Simulation summary

| formula | method | remark | single-path hopping rate in the second most favourable direction at 25 °C [s⁻¹] | single-path hopping rate in the second most favourable direction at 100 °C [s⁻¹] | single-path hopping rate in the second most favourable direction at 250 °C [s⁻¹] | single-path hopping rate in the second most favourable direction at 400 °C [s⁻¹] |
|---|---|---|---|---|---|---|
| isolated Cl adatom on the bare Si–O–Si-reconstructed α-quartz SiO2(0001) slab | transition-state theory on HSE06//r2SCAN+rVV10 | the same calculation in r2SCAN+rVV10 missed its lab check on barriers; the prefactor is assumed, and may be tenfold off; only a scale, as the barrier is under 3 kT | 1.8e+12 | 2.9e+12 | 5.4e+12 | 8.1e+12 |